Computed values

* magnesium germanium nitride (MgGeN2) (space group R3m): PBEsol+D3(BJ) bulk modulus 138 GPa